Calculated properties

Compound & Symmetry & System & Functional & Remark & Result \\
\hline
TaTi$_2$SnSe$_8$ & P3m1 & neutral missing Se atom (site 2 of 8), supercell size: 36 atoms, reference: pure elements & rVV10 & - & defect formation enthalpy ΔH$_f$ 0.7 eV \\
PbFe$_2$HfO$_6$ & Pmn2$_1$ & (010) surface plane, d$_{slab}$ = 11.1 Å & MS-B86bl & not the ground state & highest spin magnetic moment among all atomic sites 4.105 Bohr magnetons \\